Calculated properties

Task: estimate the DFT (PBEsol) result for CoPtNiAl3 [P4mm].
Answer: ρ_calc 8.768 g/cm3, average distance from each atom to its closest neighbor 2.496 Å, a 2.839 Å, lattice parameter c 9.252 Å and ⟨d⟩ from the Co site to its 14 NNs 2.646 Å

Task: estimate the DFT (PBEsol) result for hexagonal scandium silver oxide (ScAgO2) [P63/mmc, No. 194].
Answer: mh* (harmonic average over directions) 1.468 m_e

Q: What does PET-OMat-S (machine-learned potential) give for wurtzite ZnS [P63mc, No. 186] (uniaxial strain ε = +1% along [0001])?
A: The wavenumber of the lowest-lying optical phonon at the Brillouin zone centre (negative if imaginary) is 75.79 1/cm.

Q: What does MACE-MPA-0 (machine-learned potential) give for rhombohedral B2PSb [R3m, No. 160] (uniaxial strain ε = +3% along [0001])?
A: The average volume per atom is 15.3 A^3/atom.

Q: What does DFT (LDA) give for zinc-blende CdTe [F-43m] (+1.5% biaxial strain in the (001) plane, other dimensions held)?
A: The mh* (harmonic average over directions) is 0.117 m_e, the energy relative to the unstrained structure is 4.014 meV/atom and the average of the two in-plane principal stresses (tension taken as positive) is 1.407 GPa.
Experiment gives unstrained CdTe (zincblende, F-43m) a hole mass of 0.63 m_e (300 K).

Task: estimate the PET-OMat-S (machine-learned potential) result for trigonal Co-Ag-Al compound CoAgAl3 [P3m1, No. 156].
Answer: wavenumber of the lowest-lying optical phonon at the Brillouin zone centre (negative if imaginary) 133.7 1/cm

Q: What does DFT (PBEsol) give for rhombohedral lead tin selenide (PbSnSe2) [R-3m, No. 166]?
A: The bulk modulus is 55 GPa.

Task: estimate the DFT (r2SCAN) result for tetragonal Nb-Ru-Rh-Ga compound NbRuRhGa [P4mm, No. 99].
Answer: formation energy -0.50 eV per atom

Task: estimate the PET-OMAD-S (machine-learned potential) result for trigonal HfWCN [P3m1, No. 156].
Answer: bulk modulus 286 GPa

Q: What does GW (G₀W₀@PBE) give for rhombohedral barium mercury oxide (BaHgO2) [R-3m, No. 166] ((0001) biaxial strain, ε∥ = -1.5%, ε⊥ = 0)?
A: The computed band-gap energy is 4.17 eV.

Task: estimate the optB88-vdW result for graphite (C) [P63/mmc, No. 194] (under biaxial strain of -0.5% in the (0001) plane).
Answer: energy relative to the unstrained structure 1.879 meV/atom and average of the two in-plane principal stresses (tension taken as positive) -6.331 GPa

Q: What does DFT (LDA) give for cubic scandium nickel antimonide (ScNiSb) [F-43m, No. 216] (at the lattice parameters of LuNiSb)?
A: The magnetic moment per atom is 0.00 Bohr magnetons per atom.

Q: What does DFT (LDA) give for trigonal Ag-In compound AgIn [P-3m1, No. 164]?
A: The average volume per atom is 19.9 A^3/atom.

Task: estimate the DFT (r2SCAN) result for HfF2 [I4/mmm].
Answer: density of states N(E) averaged over approximately EF ± 0.2 eV 0.515 states/eV per atom and average Fermi velocity 3.803 10⁵ m/s

Q: What does DFT (LDA) give for cubic TiSiO4 [F-43m, No. 216]?
A: The shear modulus (VRH average) is 25.62 GPa, the Hill Young's modulus EH is 71.85 GPa, the Poisson's ratio (Voigt–Reuss–Hill average) is 0.402, the longitudinal sound velocity vl (polycrystalline) is 9.052 km s⁻¹ and the vt (polycrystal) is 3.665 km s⁻¹.

Q: What does GFN1-xTB (tight binding) give for anatase TiO2 [I41/amd, No. 141] (under biaxial strain of -1% in the (001) plane) (remark: doubtful)?
A: The mh* (harmonic average over directions) is 1.243 m_e.
Experimentally, unstrained TiO2 (anatase, I41/amd) has a hole mass of 0.8 m_e (298 K).

Task: estimate the DFT (PBEsol) result for tetragonal Al2BSb3 [I-4m2, No. 119].
Answer: average volume per atom 25.1 A^3/atom

Task: estimate the DFT (PBE) result for L12 Ni3Si (uniaxial ε_[110] = -2.4%, ε⊥ = 0).
Answer: average Fermi velocity 1.672 10⁵ m/s, energy relative to the unstrained structure 8.039 meV/atom and uniaxial stress (+ tensile, − compressive) -10.05 GPa

Task: estimate the DFT (PBEsol) result for InAlP2 [P3m1].
Answer: me* 0.35 m_e

Task: estimate the DFT (PBEsol) result for layered LiRhO2 [R-3m, No. 166].
Answer: shear modulus (VRH average) 50.90 GPa, Hill Young's modulus EH 135.1 GPa, elastic stiffness constant C11 258.8 GPa, elastic stiffness constant C12 121.6 GPa and elastic stiffness constant C13 75.62 GPa

Task: estimate the rSCAN result for cubic ordered Na0.75Li0.25Cl [Pm-3m, No. 221] (remark: doubtful: it includes the strain energy of another functional's geometry).
Answer: mixing energy relative to NaCl and LiCl in the Fm-3m structure 23.93 meV/atom

Task: estimate the DFT (PBE) result for K4ZnAsP [R3m] (remark: doubtful).
Answer: mh* (harmonic average over directions) 2.268 m_e

Q: What does DFT (PBE) give for ScAlN2 [R-3m] (+2.25% shear strain between [0001] and [11-20])?
A: The computed band-gap energy is 0.75 eV.

Q: What does DFT (PBEsol) give for cubic ordered Rb0.25K0.75I [Pm-3m, No. 221]?
A: The vt (polycrystal) is 1.331 km s⁻¹ and the Debye characteristic temperature from elastic data is 124.5 K.